Calculated properties

Ru2Ge3 (I4/mmm)
functional: PBEsol+DMFT
highest long-lived on-site d-electron moment in the paramagnetic (PM) phase: 0.302 μB
maximum equal-time d-shell moment: 1.492 μB
quasiparticle mass enhancement: 1.374

rhombohedral potassium rhodium selenide KRhSe2(11-20) (R3m, rhombohedral), thickness t = 5.7 Å
functional: PET-OMAD-S (machine-learned potential)
surface formation energy: 0.72 J/m2

hexagonal ZrCu5 intermetallic (P6/mmm, hexagonal), V_Cu (q = 0) (12-fold site), 36-site supercell, μ_Cu at the Cu-rich limit
functional: r2SCAN meta-GGA
ΔEf: 1.12 eV

orthorhombic beryllium cadmium selenide Be2CdSe3(010) (Fdd2, orthorhombic), thickness t = 17.4 Å
functional: PET-OMAD-S+D3(BJ) (machine-learned potential)
surface formation energy: 0.72 J/m2

Al2Ti2GeO9 (C2/m), N substituting for O (site 1 of 7), 1 in 18
functional: HSE06 hybrid DFT
calculated widest gap in the density of states around EF: 2.874 eV
calculated energy of the lowest unoccupied state relative to the highest occupied state: 2.874 eV
net spin magnetization integrated over the cell: 1 μB
largest local magnetic moment (spin contribution): 0.638 μB

monoclinic strontium cerium iridium oxide Sr2CeIrO6(010) (P2_1/c, monoclinic), thickness t = 8.8 Å
functional: HSE06 hybrid DFT
total magnetic moment per atom: 0.10 μ_B/atom

monoclinic cobalt ruthenium nickel silicide Co3RuNi4Si4 (Pm, monoclinic)
functional: MACE-MPA-0 (machine-learned potential)
compression modulus: 197 GPa

La2Mn4RhB4 (Fmmm)
functional: MACE-MPA-0 (machine-learned potential)
ΔEf: -0.33 eV/atom